First-principles data

Ti4GaSn (space group P-6m2) | PBEsol | magnetization M: 0.0 μB per atom